Task: estimate the DFT (r2SCAN) result for orthorhombic Bi3O7Si [C222_1, no. 20].
Answer: ρ_calc 8.773 g cm⁻³, ⟨dNN⟩ 2.022 Å, a-axis lattice constant 7.622 Å, unit-cell edge length b 10.38 Å, length of lattice vector c 7.338 Å and average bond length from Si to its 6 closest atoms 1.846 Å

Task: estimate the hybrid DFT (HSE06) result for SrInAlTe4 [P4/nbm].
Answer: ρ_calc 4.946 g cm⁻³, ⟨dNN⟩ 2.786 Å, a-axis lattice constant 8.404 Å, length of lattice vector c 7.035 Å and average bond length from Sr to its 8 closest atoms 3.502 Å

Q: What does r2SCAN+rVV10 give for triclinic Ge2S2Se6SnZr [P1, no. 1]?
A: The ρ_calc is 5.037 g cm⁻³, the ⟨dNN⟩ is 2.469 Å, the a-axis lattice constant is 7.117 Å, the unit-cell edge length b is 7.279 Å, the length of lattice vector c is 7.388 Å and the average bond length from Sn to its 6 closest atoms is 2.681 Å.

Task: estimate the hybrid DFT (HSE06) result for monoclinic Al4Cu4S4SeTe3 [Pm, no. 6].
Answer: ρ_calc 4.426 g cm⁻³, ⟨dNN⟩ 2.365 Å, a-axis lattice constant 6.833 Å, unit-cell edge length b 8.020 Å, length of lattice vector c 6.867 Å and conventional-cell β 108.4 degrees

Q: What does DFT (r2SCAN) give for monoclinic AlGaIn4P4Sb2 [Cm, no. 8]?
A: The ρ_calc is 4.798 g cm⁻³, the ⟨dNN⟩ is 2.478 Å, the a-axis lattice constant is 7.345 Å, the unit-cell edge length b is 12.57 Å, the length of lattice vector c is 7.345 Å and the conventional-cell β is 109.6 degrees.

Q: What does DFT (r2SCAN) give for monoclinic bismuth molybdenum tungsten oxide Bi4MoWO12 [C2, no. 5]?
A: The ρ_calc is 8.612 g cm⁻³, the ⟨dNN⟩ is 1.982 Å, the a-axis lattice constant is 16.46 Å, the unit-cell edge length b is 5.542 Å, the length of lattice vector c is 5.528 Å and the conventional-cell β is 90.11 degrees.

Task: estimate the DFT (r2SCAN) result for YLuZn2P2O2 [P2/m].
Answer: ρ_calc 6.293 g cm⁻³, ⟨dNN⟩ 2.290 Å, a-axis lattice constant 6.669 Å, unit-cell edge length b 3.852 Å, length of lattice vector c 10.28 Å and conventional-cell β 102.5 degrees

Q: What does DFT-PBEsol give for monoclinic Br12Ir2KNa2Rb3 [Cm, no. 8]?
A: The ρ_calc is 4.292 g cm⁻³, the ⟨dNN⟩ is 2.721 Å, the a-axis lattice constant is 18.94 Å, the unit-cell edge length b is 7.307 Å, the length of lattice vector c is 12.65 Å and the conventional-cell β is 131.9 degrees.

Task: estimate the r2SCAN+D3(BJ) result for BiSbSSeTe [C2/m].
Answer: ρ_calc 6.522 g cm⁻³, ⟨dNN⟩ 2.842 Å, a-axis lattice constant 19.80 Å, unit-cell edge length b 4.123 Å, length of lattice vector c 7.147 Å and conventional-cell β 96.38 degrees

Q: What does DFT-PBEsol give for orthorhombic C2CoFe3Mn2Sc2 [Fmmm, no. 69]?
A: The ρ_calc is 6.809 g cm⁻³, the ⟨dNN⟩ is 2.057 Å, the a-axis lattice constant is 7.593 Å, the unit-cell edge length b is 7.597 Å, the length of lattice vector c is 7.614 Å and the average bond length from Co to its 2 closest atoms is 1.898 Å.

Q: What does DFT (r2SCAN) give for trigonal barium tantalum titanium oxide Ba3TaTi2O9 [P-3m1, no. 164]?
A: The ρ_calc is 7.021 g cm⁻³, the ⟨dNN⟩ is 2.167 Å, the a-axis lattice constant is 5.703 Å, the length of lattice vector c is 6.992 Å, the average bond length from Ti to its 6 closest atoms is 2.022 Å and the average bond length from Ta to its 6 closest atoms is 2.009 Å.

Task: estimate the DFT (r2SCAN) result for tetragonal BBaN3PbSr [I4/mmm, no. 139].
Answer: ρ_calc 6.045 g cm⁻³, ⟨dNN⟩ 1.983 Å, a-axis lattice constant 5.692 Å, length of lattice vector c 16.45 Å, ⟨dNN⟩ for Sr 2.455 Å and ⟨dNN⟩ for Pb 2.260 Å

Task: estimate the DFT (r2SCAN) result for orthorhombic ZrTi2V6Mn3 intermetallic [Immm, no. 71].
Answer: ρ_calc 6.655 g cm⁻³, ⟨dNN⟩ 2.504 Å, a-axis lattice constant 4.204 Å, unit-cell edge length b 8.744 Å, length of lattice vector c 8.924 Å and average bond length from Ti to its 14 closest atoms 2.770 Å

Q: What does hybrid DFT (HSE06) give for MgZnSi2N4 [I-4]?
A: The ρ_calc is 4.037 g cm⁻³, the ⟨dNN⟩ is 1.825 Å, the average bond length from Zn to its 4 closest atoms is 2.064 Å and the average bond length from Mg to its 4 closest atoms is 2.070 Å.

Task: estimate the DFT-PBEsol result for tetragonal SrAg3Ga4 intermetallic [P4/mmm, no. 123].
Answer: ρ_calc 6.988 g cm⁻³, ⟨dNN⟩ 2.724 Å and average bond length from Ag to its 5 closest atoms 2.646 Å

Task: estimate the DFT-PBEsol result for cubic Ce3YAg8In4 intermetallic [Pm-3m, no. 221].
Answer: ρ_calc 8.993 g cm⁻³, ⟨dNN⟩ 2.994 Å, a-axis lattice constant 6.967 Å, average bond length from Ce to its 8 closest atoms 3.032 Å and average bond length from Y to its 8 closest atoms 2.972 Å